Pt2Ni2SiGe3 (space group Pm, monoclinic) was studied in GGA-PBE, where its unit-cell parameter a equals 5.531 Å, its cell length b equals 3.613 Å, its lattice constant c equals 6.031 Å, its crystallographic density Dx equals 10.38 g/cm^3, its mean nearest-neighbor separation equals 2.419 Å and its angle between the a and c axes of the conventional cell equals 90.52 °. 33R-carborundum was studied in GGA-PBEsol, where its unit-cell parameter a equals 3.080 Å, its lattice constant c equals 83.14 Å, its crystallographic density Dx equals 3.216 g/cm^3, its mean nearest-neighbor separation equals 1.886 Å and its shortest Si–X distance (X any atom) equals 1.885 Å. Experiment gives it a = 3.073, c = 82.94 Å (33R). Experiment gives SiC (phase not stated) a density of 3.2 g/cm³ (fiber). KFeTe2O6 (space group P63mc) was studied in PBE+U, where its unit-cell parameter a equals 5.759 Å and its lattice constant c equals 11.60 Å. Within GGA-PBE, ditantalum pentoxide (space group Cmmm, orthorhombic) (+2% equibiaxial strain in (100)) is found to have a unit-cell parameter a of 3.819 Å, a cell length b of 13.41 Å, a lattice constant c of 3.969 Å, a crystallographic density Dx of 7.220 g/cm^3, a mean nearest-neighbor separation of 1.963 Å and a shortest O–neighbor distance in the first coordination shell of 1.927 Å. Experimentally, unstrained Ta2O5 (tantite) has a density of 8.45 g/cm³ (calculated from X-ray cell). Nb7MoN8 (space group Pmm2, orthorhombic) (-0.8% equibiaxial strain in (010)) was studied in GGA-PBE, where its unit-cell parameter a equals 2.948 Å, its cell length b equals 11.19 Å, its lattice constant c equals 5.104 Å, its crystallographic density Dx equals 8.470 g/cm^3, its mean nearest-neighbor separation equals 2.192 Å and its shortest N–neighbor distance in the first coordination shell equals 2.173 Å. Within GGA-PBE, MgZrTa2O8 (space group Cm, monoclinic) (+2% equibiaxial strain in (001)) is found to have a unit-cell parameter a of 16.23 Å, a cell length b of 3.813 Å, a lattice constant c of 5.194 Å, a crystallographic density Dx of 6.258 g/cm^3, a mean nearest-neighbor separation of 1.961 Å and a shortest Mg–neighbor distance in the first coordination shell of 2.065 Å. CdZn2O3 (space group Cmc21) (+2% biaxial strain in the (001) plane) was studied in GGA-PBE, where its unit-cell parameter a equals 3.447 Å, its cell length b equals 18.18 Å, its lattice constant c equals 5.376 Å, its crystallographic density Dx equals 5.739 g/cm^3, its mean nearest-neighbor separation equals 2.047 Å and its shortest O–neighbor distance in the first coordination shell equals 1.992 Å. Within GGA-PBEsol, MnCo3PbGa3 (space group R3, rhombohedral) (+2% equibiaxial strain in (0001)) is found to have a unit-cell parameter a of 6.893 Å, a lattice constant c of 8.185 Å, a crystallographic density Dx of 9.587 g/cm^3, a mean nearest-neighbor separation of 2.452 Å, a shortest Pb–neighbor distance in the first coordination shell of 2.601 Å and a longest Pb bond length in the first coordination shell of 3.189 Å. Within r²SCAN, Ba2TiTaO6 (space group P4/mmm, tetragonal) (+1.6% [001] uniaxial strain) is found to have a unit-cell parameter a of 4.038 Å, a lattice constant c of 8.252 Å, a crystallographic density Dx of 7.399 g/cm^3, a mean nearest-neighbor separation of 2.177 Å, a shortest O–neighbor distance in the first coordination shell of 2.019 Å and a longest O bond length in the first coordination shell of 2.103 Å. Within r²SCAN, InAl3AsBi3 (space group Cm, monoclinic) (+1.2% equibiaxial strain in (001)) is found to have a unit-cell parameter a of 14.87 Å, a cell length b of 4.492 Å, a lattice constant c of 7.648 Å, a crystallographic density Dx of 5.937 g/cm^3, a mean nearest-neighbor separation of 2.655 Å and a shortest Al–neighbor distance in the first coordination shell of 2.499 Å. Within GGA-PBE, Cd5Se2Te3 (space group I-4m2, tetragonal) (under 2 GPa) is found to have a unit-cell parameter a of 4.508 Å, a lattice constant c of 31.54 Å, a crystallographic density Dx of 5.714 g/cm^3, a mean nearest-neighbor separation of 2.739 Å, a shortest Cd–neighbor distance in the first coordination shell of 2.670 Å and a longest Cd bond length in the first coordination shell of 2.808 Å. Al2TaNbO8 (space group Cm, monoclinic) (+2.4% equibiaxial strain in (001)) was studied in GGA-PBEsol, where its unit-cell parameter a equals 12.45 Å, its cell length b equals 3.865 Å, its lattice constant c equals 6.390 Å, its crystallographic density Dx equals 5.181 g/cm^3, its mean nearest-neighbor separation equals 1.876 Å and its shortest Ta–neighbor distance in the first coordination shell equals 1.811 Å.